Simulation summary

| Formula | Symmetry | Case | Method | Result |
|---|---|---|---|---|
| Nb | No. 229 | biaxial ε_∥ = -0.75%, (001) plane | MACE-MPA-0 (machine-learned potential) | E_strained − E_unstrained 1.569 meV atom⁻¹; half-trace of the in-plane stress tensor (compression negative) -1.856 GPa |
| Ca3NSb | Pm-3m | +1.2% uniaxial strain along [001] | MACE-MPA-0 (machine-learned potential) | E_strained − E_unstrained 0.980 meV atom⁻¹; σ (uniaxial, tension positive) 1.123 GPa |